r2SCAN run on Pd₈Ga₂Al [Immm, No. 71] finished: states at the Fermi level per eV per atom of its element (Pd 4d) = 0.23, states at the Fermi level per eV per atom of its element (Ga 4s) = 0.079, states at the Fermi level per eV per atom of its element (Ga 4p) = 0.31, states at the Fermi level per eV per atom of its element (Al 3p) = 0.21
r2SCAN+U run on double perovskite Sr₂MnUO₆ finished: elastic constant (C44) = 62.9 GPa, elastic constant (C55) = 52.9 GPa, elastic constant (C66) = 41.9 GPa, elastic constant (C15) = -0.3 GPa, elastic constant (C25) = 0.6 GPa, elastic constant (C35) = 0.5 GPa
r2SCAN+rVV10 shifted to the HSE06 gap run on Bi2AlSe4Br [C2/m] finished: theoretical onset above band gap = 0.33 eV, onset of direct absorption at 10 per μm = 2.70 eV, direct absorption at 589 nm = 0.49 per μm, efficiency of an ideal solar cell 0.5 μm thick by direct absorption = 16.6 %
r2SCAN run on Ca₃NiAl₃Sn₂ [P-62m, No. 189] finished: reflectance (450 nm) = 47 %, reflectance (550 nm) = 55 %, reflectance (633 nm) = 59 %, reflectance (650 nm) = 57 %
r2SCAN run on NbO(AsO₄) [Pna2₁, No. 33] finished: nearest neighbours (As–O) = 1.67 Å, nearest neighbours (Nb–O) = 1.89 Å
HSE06 run on BaSmCuO₂(BO₃) [P4bm, No. 100] (remark: 4f levels left out) finished: theoretical band gap = 2.88 eV
r2SCAN run on BaPt₂Cu [R3m, No. 160] finished: states at Fermi level with spin-orbit coupling = 0.62 per eV per atom
r2SCAN run on Sc3PtGa2Al3 [P-62m] finished: volume = 17.6 Å³ per atom